{"formula": "bare wurtzite ZnO(101̄0) surface", "case": "surface Zn atom (bonded to 3 O, and to O of the adsorbate; level with the adsorbate-free surface's top heavy atom) beside intact adsorbed MoO2Cl2, coverage = 0.75/nm2", "xc": "r²SCAN+rVV10", "remark": "partly dissociated, with a bond stretched by over 18%; at best metastable, as a reacted form is lower", "Zn-O bond length (min) [Å]": 1.86, "largest bond length d(Zn–O) [Å]": 2.00, "bond length between surface Zn and adsorbate O [Å]": 1.98}